[r2SCAN with a full core hole] InGaZnO₄ with an amorphous structure, O atom (neighbours Ga at 1.87 Å (which has 4 O), Zn at 1.89 Å (4 O), Zn at 1.96 Å (4 O); 2.54 Å from the defect) at an O vacancy (charge 0; the missing O was bonded to 1 In and 3 Zn; nearest metals In at 1.6 Å, Zn at 1.8 Å, Zn at 2.2 Å, Zn at 2.6 Å and In at 3.2 Å), convolved with a 1 eV broadening function, energies calibrated on the observed peak of ZnO (remark: not checked against measurements; a learned potential made the glass): cross section at the 1st of 4 maxima in the O K-edge NEXAFS spectrum = 1.05 Mb, peak absorption cross section at the oxygen K edge (2nd peak out of 4) = 0.64 Mb, O K-edge absorption cross section at the 3rd of 4 peaks = 0.57 Mb, cross section at the 4th of 4 maxima in the O K-edge XANES = 0.48 Mb